1. AlGaTeSe (space group Pm, no. 6): PBE+D3(BJ) alloy formation enthalpy from the R3m parent compounds Al₂TeSe and Ga₂TeSe -12.30 meV/atom